Simulation summary

RPBE on rescaled rev-vdW-DF2 geometries run on Sc in place of one Ru atom 2.1 Å below the Al/Ru-terminated RuAl(110) surface (remark: the same calculation in rev-vdW-DF2 missed its lab check on pure metals) finished: ΔE_sub (Sc from Sc(s), Ru to Ru(s)) = -0.42 eV, ΔE_seg (this site minus the equivalent site at 4.2 Å depth) = -0.80 eV
RPBE on rescaled rev-vdW-DF2 geometries run on CsCl-type RuSi(110) slab with one Nb-for-Si substitution 4.2 Å below its Ru/Si-terminated surface (remark: the same calculation in rev-vdW-DF2 missed its lab check on pure metals) finished: ΔE_sub (Nb from Nb(s), Si to Si(s)) = 0.60 eV
r2SCAN+rVV10 on rescaled rev-vdW-DF2 geometries run on Zr_Rh in Rh(110) (site depth 5.2 Å) (remark: the same calculation in rev-vdW-DF2 missed its lab check on pure metals) finished: ΔE_sub (Zr from Zr(s), Rh to Rh(s)) = -2.33 eV
BEEF-vdW on rescaled rev-vdW-DF2 geometries run on substitutional Pd at the Ta site 3.3 Å below the Si-terminated TaSi₂(101̄2) surface (remark: the same calculation in rev-vdW-DF2 missed its lab check on pure metals) finished: ΔE_sub (Pd from Pd(s), Ta to Ta(s)) = 1.52 eV, ΔE_seg (this site minus the equivalent site at 4.2 Å depth) = -0.44 eV
rev-vdW-DF2 run on one molybdenum atom incorporated substitutionally on the titanium sublattice 4.2 Å beneath the C49-TiSi₂(021) surface terminated by silicon, axes a < c < b (remark: this method missed its lab check on pure metals; the real surface would probably be partly covered by its own adatoms) finished: ΔE_sub (Mo from Mo(s), Ti to Ti(s)) = 0.95 eV, ΔE_seg (this site minus the equivalent site at 4.5 Å depth) = -0.09 eV
r2SCAN+rVV10 on rescaled rev-vdW-DF2 geometries run on substitutional Sc at the Ir site 4.4 Å below the Al/Ir-terminated IrAl(110) surface (remark: the same calculation in rev-vdW-DF2 missed its lab check on pure metals) finished: ΔE_sub (Sc from Sc(s), Ir to Ir(s)) = 1.55 eV
rev-vdW-DF2 run on substitutional Ru at the Si site 0.4 Å below the Sc-terminated ScSi(010) surface, axes c < a < b (remark: this method missed its lab check on pure metals) finished: ΔE_sub (Ru from Ru(s), Si to Si(s)) = 1.16 eV
RPBE on rescaled rev-vdW-DF2 geometries run on single Ag-for-Si substitution 5.0 Å under the mixed Si–Ti termination of TiSi(210), axes b < c < a (remark: the same calculation in rev-vdW-DF2 missed its lab check on pure metals) finished: ΔE_sub (Ag from Ag(s), Si to Si(s)) = 2.46 eV
RPBE on rescaled rev-vdW-DF2 geometries run on Ir_Al defect in the first atomic plane of the Al-terminated (001) facet of θ-CuAl₂, Ir relaxes off the site (remark: the same calculation in rev-vdW-DF2 missed its lab check on pure metals; run without spin, though it may be magnetic) finished: ΔE_sub (Ir from Ir(s), Al to Al(s)) = -0.69 eV, ΔE_seg (this site minus the equivalent site at 4.7 Å depth) = -0.09 eV
BEEF-vdW on rescaled rev-vdW-DF2 geometries run on Cu substituting for one Ti atom 4.2 Å below the (100) surface of TiN (remark: the same calculation in rev-vdW-DF2 missed its lab check on pure metals) finished: ΔE_sub (Cu from Cu(s), Ti to Ti(s)) = 4.52 eV
DFT-r2SCAN run on substitutional Sb on the Pd site in amorphous Pd₈₀Si₂₀, mean over sites (remark: not checked against measurements; a learned potential made the glass) finished: site-substitution energy against elemental bulk Sb and Pd = 0.45 eV
r2SCAN+rVV10 on rescaled rev-vdW-DF2 geometries run on stepped Ru(101̄5) with one Ru atom at a depth of 0.8 Å replaced by Zr (remark: the same calculation in rev-vdW-DF2 missed its lab check on pure metals) finished: ΔE_sub (Zr from Zr(s), Ru to Ru(s)) = -1.90 eV, ΔE_seg (this site minus the equivalent site at 3.9 Å depth) = -1.25 eV
BEEF-vdW on rescaled rev-vdW-DF2 geometries run on substitutional Pd at the Zr site 1.1 Å below the Si-terminated ZrSi₂(021) surface, axes c < a < b (remark: the same calculation in rev-vdW-DF2 missed its lab check on pure metals) finished: ΔE_sub (Pd from Pd(s), Zr to Zr(s)) = 1.68 eV, ΔE_seg (this site minus the equivalent site at 4.6 Å depth) = -1.29 eV